1. unsupported (001) nanosheet comprising 6 cationic layers of orthorhombic Pca21-Hf$_{0.5}$Zr$_{0.5}$O$_2$, [001] polar axis, layer-by-layer Hf/Zr ordering, H$_2$O adsorption on both faces (2 per face per 26 Å²), faces assigned by as-cut polarity: LDA on r²SCAN+rVV10 geometries (remark: not checked against measurements) bulk energy difference ΔE, parent phase minus monoclinic (P21/c) phase 43.9 meV per cation